Calculated properties

When the (100) surface of CaMgBi in I4/mmm (4.5 Å film) is calculated with DFT-LDA, the electron affinity χ is 3.0 eV. When hexagonal TlBr (112̄0) in P6₃/mmc, hexagonal (11.2 Å thick layer) is calculated with HSE06 hybrid DFT, the electron affinity χ is 2.6 eV.